First-principles data

r2SCAN-D4/SMD//B3LYP-D4 with no outer waters run on complexation reaction [Si(OH)4] + C9H7NO ⇌ [Si(C9H6NO)(OH)3] + H2O in aqueous medium, ligand, in any protonation state: 8-hydroxyquinolinate (remark: not checked against measurements, and ωB97M-V/SMD's mean absolute error on binding constants is 8.1 log units) finished: log K at 25 °C = -3.5
r2SCAN+rVV10//rev-vdW-DF2 run on HCO adsorbed on Ru(0001) precovered with 9.8 CO per nm², 1.02 nm² cell (remark: the same calculation in rev-vdW-DF2 missed its lab check on clean surfaces) finished: formation energy E_f with respect to gaseous CH4, H2O and H2 = 1.49 eV
DFT-HSE06 run on an O vacancy near the interface of amorphous SiO2 on amorphous InGaZnO4 (model 2), 5.7 Å into the amorphous SiO2 from interface 2, at a site bonded to 2 Si (remark: one site in one model; this method missed its lab check) finished: (+2/0) charge transition level above the a-InGaZnO4 VBM = 2.57 eV, (+2/0) charge transition level below the CBM of amorphous InGaZnO4 = 0.05 eV, (+2/0) charge transition level above the a-SiO2 VBM = 3.61 eV, (+2/0) charge transition level below the CBM of amorphous SiO2 = 3.86 eV
LAK + Boltzmann transport with a constant mean free path run on ZrAs2 (space group No. 62), crystal structure from r2SCAN, cell edges b, a, c in order of increasing length (remark: the same calculation in r2SCAN missed its lab check; the mean Hall coefficient's sign depends on the scattering that is assumed; so anisotropic that a polycrystal's value can lie far from the mean) finished: ordinary low-field Hall coefficient RH for B ∥ a at 295 K (negative for electrons) = 37.3 ×10⁻¹⁰ m³/C, normal Hall coefficient at 295 K (low field along b, negative for n-type conduction) = -63.6 ×10⁻¹⁰ m³/C, initial slope dρ_H/dB of the ordinary Hall resistivity at 295 K for B ∥ c (negative if electron-like) = -19.0 ×10⁻¹⁰ m³/C, ordinary RH at 295 K (low-field limit, directional average, negative if electron-like) = -15.1 ×10⁻¹⁰ m³/C
DFT-r2SCAN run on WSi2 (space group No. 139), free-standing 1.06 nm diameter [100] nanowire, modeled as a periodic W7Si14 cell of 21 atoms (remark: magnetic here, unlike the bulk, perhaps spuriously; functionals differ widely on its moments; its moments gain little, and may vanish with more k-points) finished: maximum atomic magnetic moment = 0.16 μB, lowest site magnetic moment (largest moment taken as positive) = -0.02 μB, net magnetic moment per 21-atom cell (sum of atomic moments) = 0.62 μB
PBE0-D3(BJ)//ωB97X-D3(BJ) run on H⁺ fragment ion production via e⁻ + CrO2H2 → CrO2H + H⁺ + 2e⁻ in the gas phase (remark: not checked against measurements; the double hybrid and the other functionals disagree) finished: thermochemical reaction threshold ΔE(0 K) = 15.64 eV
B2GP-PLYP-D3(BJ)//ωB97X-D3(BJ) run on the gas-phase dissociative electron attachment e⁻ + ZrCl3(NCO) → ZrCl3⁻ + NCO (remark: not checked against measurements; a ground state's spin is unsure; spin-contaminated) finished: thermochemical reaction threshold ΔE(0 K) = 3.91 eV
r2SCAN-D4//ωB97X-D3(BJ) run on gas-phase reaction e + NiCl2(NH3) → NH3⁺ + NiCl2 + 2e (remark: not checked against measurements) finished: thermochemical reaction threshold ΔE(0 K) = 11.11 eV
rev-vdW-DF2 on r2SCAN+rVV10 geometries run on one Br atom on free-standing monolayer h-BN with a single B vacancy (remark: r2SCAN+rVV10 missed the one such barrier measured; the atom probably desorbs more easily than it passes; partly strain, at r2SCAN+rVV10's lattice constant) finished: permeation barrier across the sheet relative to the landing site = 2.00 eV
rev-vdW-DF2 run on reaction cyclo[C(CCH)CCHCHCHCH]* → cyclo[C(C)CCHCHCHCH]* + CH* on Mo(110) precovered with 10.7 O per nm², A = 1.12 nm² (remark: this method missed its lab check on clean surfaces' barriers; the layer rearranges into a higher form than its reference, and a lower one may exist; the layer has a lower arrangement that the search missed; the barrier may be too high, as the path starts above the reactants' lowest state) finished: activation energy from the adsorbed reactant = 1.40 eV
ωB97X-D3(BJ) run on gaseous BCl2(NH2)⁻, doublet, anion of: aminodichloroborane (remark: the ion is at best metastable) finished: centre-to-ligand B–Cl distance = 1.882 Å, R_B–N = 1.485 Å, ∠Cl–B–Cl = 112 deg, angle Cl-B-N = 111 deg
ωB97X-D3(BJ) run on bimolecular gas-phase insertion step SiH2 + SiH2Cl2 → SiH3SiHCl2 finished: Hirshfeld charge on the less positive Si at the reaction site in the product = 0.21 e, Hirshfeld charge on the more positive Si at the reaction site in the product = 0.26 e